With r2SCAN on r2SCAN+rVV10 geometries, we obtain for intact adsorbed ZnEt2 on p(2×1)-O/Mo(110) (0.5 ML, threefold hollow) (adsorbed at an areal density of 0.89/nm²) (remark: at best metastable, as a reacted form is lower) a work function after adsorption of 4.60 eV. With r2SCAN on r2SCAN+rVV10 geometries, we obtain for intact adsorbed B2H6 on clean W(110) (adsorbed at an areal density of 0.88/nm²) (remark: partly dissociated, with a bond stretched by over 18%; at best metastable, as a reacted form is lower) a work function after adsorption of 4.90 eV. With r2SCAN on r2SCAN+rVV10 geometries, we obtain for adsorbed atomic S on bare CoSi2(111), ending in a Si-Co-Si trilayer (coverage 0.91 per nm²) (remark: a bond of the surface opens) a work function after adsorption of 5.22 eV. With r2SCAN on r2SCAN+rVV10 geometries, we obtain for reacted Si(nPr)Cl3 (split into C3H7ClSi (on Co) and 2 × Cl (on Co)) on clean Co(0001) (adsorbed at an areal density of 1.19/nm²) (remark: other products may be lower) a work function after adsorption of 4.46 eV. With r2SCAN on r2SCAN+rVV10 geometries, we obtain for the adsorbed product of the step TiCl2* → TiCl* + Cl* (earlier: TiCl4 dissociates at its bond to Cl, then the fragment gives Cl to the face) on bare Ru(0001) (coverage 0.99 per nm²) (remark: the product may have lower forms) a work function after adsorption of 5.43 eV. Calculations on reacted SiI4 (split into Si (on Al and Ni) and 4 × I (on Al and Ni)) on pristine NiAl(110) (adsorbed at an areal density of 1.08/nm²) with r2SCAN on r2SCAN+rVV10 geometries (remark: other products may be lower) yield a work function after adsorption of 4.38 eV. Calculations on intact adsorbed TiCl4 on bare Al(111) (coverage 0.91 per nm²) with r2SCAN on r2SCAN+rVV10 geometries yield a work function after adsorption of 4.97 eV. With r2SCAN on r2SCAN+rVV10 geometries, we obtain for reacted W(CO)6 (split into C4O4W (on Rh) and 2 × CO (on Rh)) on clean Rh(111) (adsorbed at an areal density of 1.01/nm²) (remark: other products may be lower) a work function after adsorption of 5.83 eV. With r2SCAN on r2SCAN+rVV10 geometries, we obtain for reacted GaEt3 (split into C2H5Ga (on Al and Ru) and 2 × C2H5 (on Ru)) on pristine RuAl(110) (adsorbed at an areal density of 1.00/nm²) (remark: other products may be lower) a work function after adsorption of 3.67 eV. With r2SCAN on r2SCAN+rVV10 geometries, we obtain for reacted CoCp(CO)2 (split into C5H5Co (on Si and Ti), CO (on Ti) and CO (on Si and Ti)) on clean C54-TiSi2(001) (adsorbed at an areal density of 0.64/nm²) (remark: the thin slab distorts; the surface is metastable, as it has a lower form; other products may be lower) a work function after adsorption of 4.06 eV. With r2SCAN on r2SCAN+rVV10 geometries, we obtain for reacted TaCl5 (split into Cl4Ta (on Ir and O) and Cl (on Ir)) on Ir(111) slab with a p(2×2) array of O adatoms in threefold fcc positions (¼ monolayer) (adsorbed at an areal density of 0.98/nm²) (remark: other products may be lower) a work function after adsorption of 6.20 eV. Calculations on the adsorbed product of the step SiH4 → SiH3* + H* on clean Cu(111) (adsorbed at an areal density of 1.14/nm²) with r2SCAN on r2SCAN+rVV10 geometries (remark: the product may have lower forms) yield a work function after adsorption of 4.72 eV.